First-principles data

When the reaction Hf* + 4 Cl* + NH3(g) → Hf vacancy + HfCl4(NH3)(g) at a top Hf atom (originally bonded to 4 O and 3 Cl) on chlorinated monoclinic HfO2(-111), with 9.2 Cl per nm² (1.31 nm² cell) is calculated with RPBE//r2SCAN+rVV10 (remark: not checked against measurements; includes the strain of a crowded layer; may include a rearrangement of the surface), the overall reaction energy per atom removed is -3.08 eV. When the reaction In* + 3 F* + 3 SiBr4(g) → In vacancy + InBr3(g) + 3 SiFBr3(g) at a top In atom (originally bonded to 6 F) on (01-12) facet of InF3 (1.17 nm² surface cell) is calculated with rev-vdW-DF2//r2SCAN+rVV10 (remark: r2SCAN+rVV10 missed its lab check on which materials etch), the overall reaction energy per atom removed is 0.46 eV. When the reaction Hf* + 4 F* + 2 HNMe2(g) → Hf vacancy + HfF2(NMe2)2(g) + 2 HF(g) at a top Hf atom (originally bonded to 6 F) on HfF4(100) (1.52 nm² cell) is calculated with r2SCAN+rVV10 (remark: this method missed its lab check on which materials etch), the overall reaction energy per atom removed is 5.90 eV. When the reaction Sr* + 2 F* + 2 H2(g) → Sr vacancy + SrH2(g) + 2 HF(g) at a top Sr atom (originally bonded to 7 F) on SrF2(111) (1.29 nm² cell) is calculated with HSE06-D3(BJ)//r2SCAN+rVV10 (remark: r2SCAN+rVV10 missed its lab check on which materials etch), the overall reaction energy per atom removed is 10.97 eV. We ran rev-vdW-DF2//r2SCAN+rVV10 on the reaction Cu* + Cl* + CNCH3(g) → Cu vacancy + CuCl(CNCH3)(g) at a top Cu atom (originally bonded to 3 Cl) on (110) facet of CuCl (1.60 nm² surface cell) (remark: not checked against measurements; the whole slab distorted, so it may not be the real surface) and found that its overall reaction energy per atom removed is 0.15 eV. When the etch reaction CuCl2(s) + THF(g) → CuCl2(THF)(g) of bulk CuCl2 (space group C2/m) is calculated with r2SCAN+rVV10, the overall reaction energy per atom removed is 1.00 eV. We ran r2SCAN+rVV10 on the reaction Mo* + 2 HCOOH(g) → Mo(HCOO)2(g) + H2(g) at the added Mo atom (originally bonded to 4 Mo) on Mo(110) (one adatom) (1.75 nm² surface cell) (remark: not checked against measurements) and found that its overall reaction energy per atom removed is 1.20 eV. When the etch reaction FeCl2(s) + 2 Hacac(g) → Fe(acac)2(g) + 2 HCl(g) of FeCl2 (bulk) (space group C2/m) is calculated with RPBE//r2SCAN+rVV10 (remark: only r2SCAN+rVV10 has a lab check's verdict), the overall reaction energy per atom removed is 0.59 eV. When the reaction Mg* + 2 Cl* + HCOOH(g) → Mg vacancy + MgCl(HCOO)(g) + HCl(g) at a top Mg atom (originally bonded to 5 Cl) on (10-14) facet of MgCl2 (1.56 nm² surface cell) is calculated with HSE06-D3(BJ)//r2SCAN+rVV10 (remark: r2SCAN+rVV10 missed its lab check on which materials etch), the overall reaction energy per atom removed is 3.29 eV. We ran ωB97M-V//r2SCAN+rVV10 on the reaction Zr* + 4 F* + 3 HNMe2(g) → Zr vacancy + ZrF(NMe2)3(g) + 3 HF(g) at a top Zr atom (originally bonded to already come out onto the surface, 6.4 Å from its site, and has 6 F) on surface-fluorinated monoclinic ZrO2(-111) (F coverage: 18.0 atoms/nm²) (reconstructed surface, 1.33 nm² cell) (remark: r2SCAN+rVV10 missed its lab check on which materials etch; the surface has many rebuilt forms, and lower ones may exist; the surface is metastable, as it has a lower form) and found that its overall reaction energy per atom removed is 6.11 eV. We ran RPBE//r2SCAN+rVV10 on the reaction Ga* + 3 F* + Hhfac(g) → Ga vacancy + GaF2(hfac)(g) + HF(g) at a top Ga atom (originally bonded to 3 F and 2 O) on (010) surface of fluorinated β-Ga2O3, 11.6 F atoms/nm² (1.37 nm² surface cell) (remark: r2SCAN+rVV10 missed its lab check on which materials etch; the surface is metastable, as it has a lower form) and found that its overall reaction energy per atom removed is 1.71 eV. When the reaction La* + 3 F* + 2 Hacac(g) → La vacancy + LaF(acac)2(g) + 2 HF(g) at a top La atom (originally bonded to 9 F) on (0001) facet of LaF3 (1.33 nm² surface cell) is calculated with ωB97M-V//r2SCAN+rVV10 (remark: r2SCAN+rVV10 missed its lab check on which materials etch), the overall reaction energy per atom removed is 5.66 eV. We ran rev-vdW-DF2//r2SCAN+rVV10 on the etch reaction YF3(s) + pyridine(g) → YF3(py)(g) (py = pyridine) of YF3 (bulk) (space group Pnma) (remark: only r2SCAN+rVV10 has a lab check's verdict) and found that its overall reaction energy per atom removed is 2.69 eV. When the etch reaction HfF4(s) + HNMe2(g) → HfF3(NMe2)(g) + HF(g) of HfF4 (bulk) (space group C2/c) is calculated with r2SCAN+rVV10, the overall reaction energy per atom removed is 3.83 eV. We ran RPBE//r2SCAN+rVV10 on the reaction Cu* + H(Me2amd)(g) → Cu(Me2amd)(g) + 0.5 H2(g) (Me2amd = N,N'-dimethylacetamidinate) at the added Cu atom (originally bonded to 3 Cu) on Cu(111) (one adatom) (1.37 nm² surface cell) (remark: not checked against measurements) and found that its overall reaction energy per atom removed is 1.91 eV. We ran HSE06-D3(BJ)//r2SCAN+rVV10 on the reaction Al* + 3 F* + HNMe2(g) → Al vacancy + AlF2(NMe2)(g) + HF(g) at a top Al atom (originally bonded to 2 O and 2 F) on amorphous Al2O3 surface with an F coverage of 7.2 nm⁻² (1.11 nm² surface cell) (remark: r2SCAN+rVV10 missed its lab check on which materials etch; one patch of a glass that a learned potential made; the surface is metastable, as it has a lower form) and found that its overall reaction energy per atom removed is 4.04 eV. When the reaction Al* + 3 F* + 2 SiBr4(g) → Al vacancy + AlFBr2(g) + 2 SiFBr3(g) at a top Al atom (originally bonded to 5 F) on α-AlF3(01-12) at its fivefold-coordinated site (1.92 nm² surface cell) is calculated with RPBE//r2SCAN+rVV10 (remark: r2SCAN+rVV10 missed its lab check on which materials etch), the overall reaction energy per atom removed is 2.71 eV. When the reaction Zr* + 4 F* + 3 SiBr4(g) → Zr vacancy + ZrFBr3(g) + 3 SiFBr3(g) at a top Zr atom (originally bonded to 6 F) on β-ZrF4(-111) (1.80 nm² cell) is calculated with r2SCAN+rVV10 (remark: this method missed its lab check on which materials etch), the overall reaction energy per atom removed is 1.63 eV. We ran r2SCAN+rVV10 on the reaction Ga* + 3 F* + 3 Hacac(g) → Ga(acac)3(g) + 3 HF(g) at the added Ga atom (originally bonded to 6 F) on GaF3(01-12) surface with one added formula unit of GaF3 (2.01 nm² surface cell) (remark: this method missed its lab check on which materials etch) and found that its overall reaction energy per atom removed is 1.72 eV. When the reaction Co* + 2 Cl* + DME(g) → Co vacancy + CoCl2(DME)(g) (DME = 1,2-dimethoxyethane) at a top Co atom (originally bonded to 5 Cl) on (10-14) facet of CoCl2 (1.49 nm² surface cell) is calculated with HSE06-D3(BJ)//r2SCAN+rVV10 (remark: not checked against measurements), the overall reaction energy per atom removed is 1.61 eV. When the reaction Zn* + 2 HCl(g) + 2 pyridine(g) → Zn vacancy holding 2 H + ZnCl2(py)2(g) (py = pyridine) at a top Zn atom (originally bonded to 3 O) on bare wurtzite ZnO(10-10) (1.34 nm² cell) is calculated with HSE06-D3(BJ)//r2SCAN+rVV10 (remark: not checked against measurements), the overall reaction energy per atom removed is -3.26 eV. We ran r2SCAN+rVV10 on the etch reaction NiCl2(s) + H2(g) → NiHCl(g) + HCl(g) of bulk NiCl2 (space group R-3m) and found that its overall reaction energy per atom removed is 4.18 eV. When the reaction Ni* + 2 F* + SiCl4(g) → Ni vacancy + NiFCl(g) + SiFCl3(g) at a top Ni atom (originally bonded to 5 F) on NiF2(110) (1.20 nm² cell) is calculated with ωB97M-V//r2SCAN+rVV10 (remark: r2SCAN+rVV10 missed its lab check on which materials etch), the overall reaction energy per atom removed is 4.56 eV. When the etch reaction ZnF2(s) + 2 HBr(g) → ZnBr2(g) + 2 HF(g) of ZnF2 (bulk) (space group P42/mnm) is calculated with r2SCAN+rVV10, the overall reaction energy per atom removed is 1.20 eV.